At the rev-vdW-DF2 level, the (1 0 0) surface plane of Pt2TiScCa (space group #119) (slab thickness = 6.6 Å) shows a surface formation energy of 1.5 J/m².
At the SG4 level, a neutral vacancy on the Pd sublattice (site 2 of 3) in Sn3Pd4SrBa2 (space group #115) (simulation box of 30 atoms) shows an electronic DOS in a window of about ±0.4 eV centered on the Fermi energy of 0.629 states/eV per atom.
At the DFT-HSE06 level, Li on the Ta site in trirutile VTa2O6 (on 1 of 8 sublattice sites) (remark: not the ground state) shows a calculated E_LUMO − E_HOMO of 1.781 eV, a total magnetic moment per cell of 8 Bohr magnetons and a largest on-site spin moment of 1.657 Bohr magnetons.
According to DFT-r2SCAN, BaSb2AlGaO7 (space group R3) has a volume per atom of 18 Å³/atom.
At the HSE12s level, Ti5Ir6Zn (space group Immm) shows a calculated band gap of 0.0 eV.
According to DFT-PBEsol, Li2PbGeSe4 (space group I-42m) has a hole effective mass (harmonic mean over directions) of 0.492 m_e, a Hill shear modulus of 17.03 GPa, a Young's modulus E in the Hill approximation of 44.61 GPa, an elastic stiffness constant C11 of 69.16 GPa and an elastic stiffness constant C12 of 26.23 GPa.
According to PET-OMAD-S (machine-learned potential), ZnHg4Se4Te (space group #44) has a B0 of 50 GPa.
At the PET-MAD-S 1.6 (machine-learned potential) level, a neutral vacancy on the As sublattice in CuCsAs (space group #12) (36-atom host supercell, chemical potentials taken from the elemental phases) shows a ΔEf of 1.7 eV.